TaMo3S8 (P-6m2), +1.5% biaxial strain in the (0001) plane by vdW-DF-cx → density of states N(E) averaged over approximately E$_{F}$ ± 0.4 eV 0.176 states/eV per atom, strain energy 6.808 meV/atom, average in-plane stress (σ$_{xx}$ + σ$_{yy}$)/2 (tensile > 0) 3.933 GPa
Pb$_{4}$SeTe$_{3}$ (R$\bar{3}$m, no. 166), +1.2% (0001) biaxial strain by DFT (LDA) → relative change in the (0001) interplanar spacing -1.339 %
Ca$_{3}$Ni$_{2}$O$_{6}$ (R$\bar{3}$c, no. 167) by PBE+U → lattice parameter a 9.087 Å, cell parameter along the c axis 10.59 Å
Ti$_{2}$CrN$_{3}$ (C2/m, no. 12), +4.5% [010]/[001] shear strain by DFT-PBEsol → net spin moment 0.21 Bohr magnetons per atom